r²SCAN+SOC predicts that Co2TiSc [P4/mmm] has a net moment of 0.28 μB/atom.